compound; system; method; remark; result
amorphous Ga-Zn-O with Ga:Zn = 1:5; "Zn atom (neighbours O at 1.98, 2.03, 2.06 and 2.08 Å; H at 1.80 Å; nearest metal Zn at 2.86 Å; 1.8 Å from the defect) at interstitial H (charge 0; as H on metal; nearest metals Zn at 1.7 Å, Zn at 1.8 Å, Zn at 3.0 Å, Zn at 3.2 Å and Zn at 3.3 Å)"; LAK on r2SCAN geometries; "a learned potential made the glass; this form is never the stable one in HSE06"; "integrated s spin density within the atom's PAW sphere -0.009 electrons; p-electron spin moment of the atom within its PAW sphere -0.003 electrons; local d spin magnetization in the PAW sphere 0.059 electrons"
reduced-density amorphous InGaZnO4 (ρ = 5.24 g cm⁻³); "H atom (neighbours Zn at 1.64 Å (which has 3 O); nearest O at 2.53 and 2.71 Å) with the most spin in its sphere at an O vacancy holding two H (charge +1; as two H on metals; the missing O was bonded to 2 Ga and 2 Zn; nearest metals Ga at 1.8 Å, Zn at 2.1 Å, Ga at 2.7 Å, Zn at 3.0 Å and Zn at 3.6 Å)"; HSE06 on r2SCAN geometries; "a learned potential made the glass; the structure isn't a minimum in HSE06; this form is never the stable one in HSE06"; integrated s spin density within the atom's PAW sphere 0.249 electrons
glassy Ga2O3; "O atom (neighbours Ga at 1.91 Å (which has 4 O), Ga at 1.96 Å (4 O), Ga at 1.99 Å (4 O); 2.26 Å from the defect) at an O vacancy holding one H (charge 0; as H on metal; the missing O was bonded to 3 Ga; nearest metals Ga at 1.8 Å, Ga at 2.0 Å, Ga at 2.6 Å, Ga at 2.7 Å and Ga at 3.0 Å)"; LAK on r2SCAN geometries; "a learned potential made the glass; it may ionize in a larger cell; this form is never the stable one in HSE06"; "integrated s spin density within the atom's PAW sphere 0.021 electrons; p-electron spin moment of the atom within its PAW sphere 0.064 electrons"
amorphous In-Ga-O with In:Ga = 1:2; "In atom (neighbours O at 2.10, 2.12, 2.13, 2.16, 2.23 and 2.42 Å; nearest metal In at 3.08 Å; 6.12 Å from the defect) at an O vacancy (charge +1; the missing O was bonded to 1 In and 2 Ga; nearest metals Ga at 1.7 Å, In at 1.9 Å, Ga at 2.3 Å, In at 2.7 Å and Ga at 3.5 Å)"; r2SCAN; "a learned potential made the glass; this form is never the stable one in HSE06"; "integrated s spin density within the atom's PAW sphere 0.003 electrons; p-electron spin moment of the atom within its PAW sphere 0.001 electrons; local d spin magnetization in the PAW sphere 0.000 electrons"
amorphous Ga-Zn oxide (Ga:Zn = 1:1); "O atom (neighbours Zn at 1.96 Å (which has 3 O), Zn at 2.03 Å (4 O), Zn at 2.05 Å (4 O), Zn at 2.22 Å (4 O); 4.25 Å from the defect) at an O vacancy holding one H (charge 0; as H on metal; the missing O was bonded to 1 Ga and 3 Zn; nearest metals Ga at 1.9 Å, Zn at 2.4 Å, Zn at 2.6 Å, Ga at 2.8 Å and Zn at 2.9 Å)"; LAK on r2SCAN geometries; "a learned potential made the glass; this form is never the stable one in HSE06"; "integrated s spin density within the atom's PAW sphere 0.005 electrons; p-electron spin moment of the atom within its PAW sphere 0.090 electrons"